AMSET without the carriers' screening of phonons (r²SCAN's bands fitted to HSE06's, with spin-orbit coupling) predicts that Bi2TeS2 (space group R3m) has an AMSET-calculated electron mobility μe at 300 K of 176 cm²/Vs, an AMSET power factor at 300 K and optimal electron doping of 2.7 μW/(cm K²), a thermoelectric power from AMSET for 10¹⁹ electrons/cm³ at 300 K of -122 μV K⁻¹, a peak n-type ZT at 300 K with an assumed lattice thermal conductivity of 0.07, an electron mobility μe at 300 K along the second-highest-mobility axis (AMSET) of 225 cm²/Vs and a Fröhlich scattering rate for electrons in the pristine material at 300 K of 41.7 per ps. AMSET (r²SCAN's bands fitted to HSE06's, with spin-orbit coupling) predicts that TlAlO3 (space group Pnma) (temperature: 300, bands: hse06, carriers: electrons, doping: 19) has an AMSET-calculated electron mobility μe at 300 K of 184 cm²/Vs, an electron mobility μe at 300 K along the second-highest-mobility axis (AMSET) of 186 cm²/Vs, a fraction of electron scattering due to polar phonons in the pure crystal at 300 K of 99 %, a Fröhlich scattering rate for electrons in the pristine material at 300 K of 34.5 per ps, a μn from AMSET at 300 K and 10¹⁹ electrons/cm³ of 175 cm²/Vs and an n-type electrical conductivity from AMSET at a carrier density of 10¹⁹ cm⁻³ and T = 300 K of 280 S/cm. AMSET without the carriers' screening of phonons (r²SCAN's bands fitted to HSE06's, with spin-orbit coupling) predicts that Ag2ZnSiTe4 (space group I-4) (temperature: 300, bands: hse06, carriers: electrons, doping: 19) has an AMSET-calculated electron mobility μe at 300 K of 882 cm²/Vs, an electron mobility μe at 300 K along the second-highest-mobility axis (AMSET) of 820 cm²/Vs, a fraction of electron scattering due to polar phonons in the pure crystal at 300 K of 94 %, a Fröhlich scattering rate for electrons in the pristine material at 300 K of 13.3 per ps, a μn from AMSET at 300 K and 10¹⁹ electrons/cm³ of 297 cm²/Vs and an n-type electrical conductivity from AMSET at a carrier density of 10¹⁹ cm⁻³ and T = 300 K of 476 S/cm. AMSET (r²SCAN's bands fitted to HSE06's, with spin-orbit coupling) gives β-B2O3 (space group Cmc21) (temperature: 300, bands: hse06, carriers: electrons, doping: 19) an AMSET-calculated electron mobility μe at 300 K of 268 cm²/Vs, an electron mobility μe at 300 K along the second-highest-mobility axis (AMSET) of 297 cm²/Vs, a fraction of electron scattering due to polar phonons in the pure crystal at 300 K of 29 %, a Fröhlich scattering rate for electrons in the pristine material at 300 K of 3.0 per ps, a μn from AMSET at 300 K and 10¹⁹ electrons/cm³ of 67 cm²/Vs and an n-type electrical conductivity from AMSET at a carrier density of 10¹⁹ cm⁻³ and T = 300 K of 108 S/cm.